Computed values

Crystal; Symmetry; Theory; Modulus of elasticity in shear [GPa]; Elastic modulus (E) [GPa]
triclinic Nb4RuBa3LiO15; P-1, no. 2; r2SCAN; 69; 172
NaGaH4; P21/c; r2SCAN; 20; 50
rhombohedral yttrium molybdenum oxide (YMoO3); R3c, no. 161; r²SCAN+U; 61; 163
rhombohedral Ti3CrSe6S2; R-3m, no. 166; r²SCAN+rVV10; 20; 54